Computed values

| Crystal | Space group | System | Method | Remark | Result | lab value |
|---|---|---|---|---|---|---|
| B1 Co1 Fe1(1 1 0) surface | Fmmm | 7.2 Å slab | PBE | - | theoretical band gap E<sub>g</sub> 0.00 eV | - |
| Ge1 Ir1 Pt1 Si1(1 0 0) surface | Pmn2<sub>1</sub> | 3.6 Å slab | r2SCAN | - | E<sub>surf</sub> 1.23 J m⁻² | - |
| NiAs-type chromium antimonide(10-10) surface | - | 10.4 Å slab | PBE | - | avg. NN distance r<sub>NN</sub> 2.725 angstrom; z<sub>max</sub> − z<sub>min</sub> of the slab's atomic positions 9.294 angstrom; minimum distance between any two atoms 2.715 angstrom | - |
| Al1 Co8 Nb1 Ti2 | Pmm2 | Cu atom occupying a Co lattice site (site 2 of 4), site fraction 1/16 | PBEsol | doubtful | total spin moment m<sub>s</sub> of the cell 0.163 μB | - |
| magnesium cobaltite (MgCo<sub>2</sub>O<sub>4</sub>) | Fd-3m | neutral Co vacancy, 28-atom cell, μ<sub>i</sub> = μ<sub>i</sub>(pure element) | r²SCAN+rVV10 | doubtful: it includes the strain energy of another functional's geometry | energy of formation 4.84 eV | - |
| C2 Mo1 Ti1(11-20) surface | R-3m | 7.6 Å slab | r2SCAN | - | E<sub>surf</sub> 3.17 J m⁻² | - |
| Pt1 Se1 Te1(11-20) surface | P3m1 | 7.8 Å slab | PET-OMat-S (machine-learned potential) | - | E<sub>surf</sub> 0.80 J m⁻² | - |
| Zn2SSe | Pmc21 | - | HSE06@PBE | - | theoretical band gap E<sub>g</sub> 2.58 eV | - |
| Al2 Ga4 In1 N8 Y1 | Cm | - | PBE | doubtful | harmonic average of the effective mass of holes over crystal directions 1.924 m_e | - |
| zirconium silicon telluride (ZrSiTe) | P4/nmm | Se atom occupying a Te lattice site, site fraction 1/16 | SevenNet-0+D3(BJ) (machine-learned potential) | - | substitutional energy -0.76 eV | - |
| MgSn2O3 | P21/m | (010) surface, 8.0 Å film | LDA | - | E<sub>vac</sub> − E<sub>CBM</sub> 3.54 eV | - |
| ordered Ge<sub>1.5</sub>Si<sub>1.5</sub>N<sub>4</sub> | R3 | Se atom occupying a N lattice site (next to 3 Si), site fraction 1/16 | PBE | doubtful: it includes the strain energy of another functional's geometry | substitutional energy 4.05 eV | - |
| Cr1 N3 Ti2(10-10) surface | P-3m1 | 10.3 Å slab | PBEsol | - | work function 3.68 eV | - |
| Ga4P3As | Amm2 | neutral P vacancy (site 1 of 2), 32-atom cell, from the pure elements | PBE | - | energy of formation 3.06 eV | - |
| chalcopyrite ZnSnAs2 | I-42d | (110) surface, 4.1 Å film | PET-OMAD-S+D3(BJ) (machine-learned potential) | - | E<sub>surf</sub> 0.79 J m⁻² | - |
| Ge3 Si2 Sn1 | Imm2 | - | PET-OMAD-S (machine-learned potential) | - | softest optical mode frequency at q = 0 (negative if unstable) 60.51 cm⁻¹ | - |
| B4 N3 P1(0 1 0) surface | Cm | 5.4 Å slab | PBEsol | - | E<sub>surf</sub> -0.49 J m⁻² | - |
| w-boron nitride | P6<sub>3</sub>mc | - | PBEsol | - | a-axis lattice constant 2.542 angstrom; c-axis lattice parameter 4.205 angstrom; density 3.501 g cm⁻³; avg. NN distance r<sub>NN</sub> 1.560 angstrom; B–neighbour distance averaged over the 4 closest atoms 1.564 angstrom | a = 2.55, c = 4.215 Å (wurtzite (B4), X-ray powder diffraction), density 3.49 g/cm³ (wurtzite, 296 K) |
| rock-salt AgBr | Fm-3m | - | PBE | - | theoretical band gap E<sub>g</sub> 0.69 eV | band gap 2.7 eV (rock-salt) |
| alpha-Sr<sub>2</sub>CrO<sub>4</sub> | - | - | PBEsol | - | density of states within about 0.2 eV of the Fermi energy 0.393 states/eV per atom; spin polarization P close to the Fermi level 95.25 %; maximum local spin moment 1.774 μB | - |
| Ti2 W3(1 0 0) surface | C2/m | 19.3 Å slab | PET-OMAD-S (machine-learned potential) | - | E<sub>surf</sub> 3.32 J m⁻² | - |
| TiSiGe | Fdd2 | - | PBEsol | - | V/N 14.6 Å3/atom | - |
| 4H-silicon carbide | - | B atom occupying a C lattice site (site 1 of 2), site fraction 1/16 | PET-OMAD-S+D3(BJ) (machine-learned potential) | - | substitutional energy 2.08 eV | - |
| Al1 Mg1(10-10) surface | R-3m | 4.4 Å slab | PBE | - | work function 3.91 eV | - |
| β-Ga2O3 | C2/m | (100) surface, 6.0 Å film | revPBE+D3(BJ) | - | ionization potential 6.90 eV | - |
| TaC | - | (001) film, about 13 Å thick, with Mo for the outermost Ta | PBEsol | - | work function 4.32 eV | - |
| cubic scandium nitride | - | - | r²SCAN+D3(BJ) | - | theoretical band gap E<sub>g</sub> 0.31 eV | band gap 0.9 eV |
| ordered W<sub>0.75</sub>Mo<sub>0.25</sub>O<sub>3</sub> | Amm2 | F atom occupying an O lattice site (site 4 of 5), site fraction 1/24 | PBEsol | - | a-axis lattice constant 5.313 angstrom; unit-cell parameter b 10.63 angstrom; c-axis lattice parameter 7.818 angstrom; average distance from the dopant site to its nearest neighbor 1.997 angstrom; per-atom volume change ΔV/V<sub>0</sub> -0.296 % | - |
| Al3 Hf1 Ni3 Zr2(0 1 0) surface | Amm2 | 17.8 Å slab | PBE | - | density of states within about 0.2 eV of the Fermi energy 0.628 states/eV per atom | - |
| Br1 Cl2 Cs1 Pb1 | Pmn2<sub>1</sub> | - | MS2 | - | harmonic average of the effective mass of holes over crystal directions 1.686 m_e | - |
| Ag1 Li1 Ti2 | P4mm | - | LDA (VWN) | - | density of states within about 0.4 eV of the Fermi energy 0.625 states/eV per atom | - |
| O1 S1 Sn1 | P2<sub>1</sub>3 | - | PBEsol | - | a-axis lattice constant 5.725 angstrom; density 5.904 g cm⁻³; avg. NN distance r<sub>NN</sub> 2.295 angstrom; minimum distance between any two atoms 2.114 angstrom | O1 S1 Sn1 (phase not stated): density 5.31 g/cm³ (experimental, not X-ray) |